crystal, functional, result
"B hopping along Si⁰-Si³⁺-O at a Si(001)/SiO2 interface, model A (entry 5: Si-Si 2.33 Å, Si-O-Si 131°) with charge +1", "r²SCAN (CP2K, relaxed, force limit: 0.015, mesh basis: TZV2P)", total-energy change for the migration step 0.220 eV
"As for Si in the film (site 23, with 7 Ti and 2 Si as neighbours) at a contact of amorphous Ti0.50Si0.50 on Si, wide sample 7", "r²SCAN (VASP, relaxed)", energy of segregation from the bulk -0.26 eV; ΔSBH for electrons 0.01 eV; extra volume due to the impurity atom 3.39 Å3